First-principles data

With LDA, we obtain for the silver lanthanum oxide AgLaO2 (R-3m) a lowest zone-center optical phonon frequency (negative if imaginary) of 40.59 cm⁻¹, an average high-frequency dielectric constant of 6.019, a static refractive index n(0) averaged over directions of 2.454 and a signed birefringence (nε − nω) of -0.144.
Calculations on the iridium platinum nickel silicide Ir2PtNiSi4 (Pm) with SevenNet-0 (machine-learned potential) yield a lowest zone-center optical phonon frequency (negative if imaginary) of 56.92 cm⁻¹.
With MACE-MPA-0+D3(BJ) (machine-learned potential), we obtain for wurtzite AlP (P6_3mc) (-1.2% isotropic strain within the (11-20) plane) a lowest zone-center optical phonon frequency (negative if imaginary) of 98.95 cm⁻¹.
With MACE-MPA-0 (machine-learned potential), we obtain for the cobalt platinum nickel silicide CoPt2NiSi4 (Pm) a lowest zone-center optical phonon frequency (negative if imaginary) of 87.74 cm⁻¹.
Calculations on the titanium vanadium niobium oxide TiV2NbO8 (Pm) with PET-OMat-S (machine-learned potential) (remark: doubtful: it relaxed to a cell whose proportions differ from the given one's by over 8%) yield a lowest zone-center optical phonon frequency (negative if imaginary) of 29.44 cm⁻¹.
With PET-OMAD-S (machine-learned potential), we obtain for ordered Si0.25Ge1.75Mo (Pm) a lowest zone-center optical phonon frequency (negative if imaginary) of 109.7 cm⁻¹.
With GGA-PBE, we obtain for ordered Sn0.25Si0.25Ge0.5 (Pmm2) (under an applied pressure of 1 GPa) a lowest zone-center optical phonon frequency (negative if imaginary) of 65.59 cm⁻¹.
With revPBE+D3(BJ), we obtain for a sheet of Ge a lowest zone-center optical phonon frequency (negative if imaginary) of -139.9 cm⁻¹.